compound	space group	system	method	remark	result
tetragonal double perovskite WCaSr2O6	-	(114)-oriented surface	DFT-r2SCAN	-	surface energy 1.17 J/m2
tetragonal Y5AsS4	I4/m	element: Y	r2SCAN, harmonic	-	root-mean-square displacement of Y along one axis at 298 K by r2SCAN 0.083 Å
monoclinic Ba2BiNbO6 (barium bismuth niobium oxide)	C2/m	-	r2SCAN+rVV10	with spin-orbit coupling	energy above competing phases 32 meV/atom
MgBi2	C2/m	-	r2SCAN+rVV10	-	spin polarisation of the current, negative for the minority spin 0.00 %; root-mean-square Fermi velocity 9.37 10⁵ m/s; lowest plasma frequency of any direction 2.94 eV; resistivity times mean free path 15.7 10⁻¹⁶ Ω m²; resistivity times mean free path, along the best axis 9.0 10⁻¹⁶ Ω m²; resistivity times mean free path, along the worst axis 44.7 10⁻¹⁶ Ω m²